First-principles data

## Ce$_2$OsPt$_3$Si$_4$ (P$\bar{4}$m2)
r2SCAN meta-GGA results
average Bader volume per Ce atom: 18.9 Å^3
average Bader volume per Os atom: 21.4 Å^3
average Bader volume per Pt atom: 23.2 Å^3
average Bader volume per Si atom: 11.6 Å^3

## Zr$_2$Pd$_2$P$_3$ (C2/m)
r2SCAN meta-GGA results
Zr 4d projected DOS at the Fermi level (states/eV per Zr atom): 0.41
Pd 4d projected DOS at the Fermi level (states/eV per Pd atom): 0.18
P 3p projected DOS at the Fermi level (states/eV per P atom): 0.17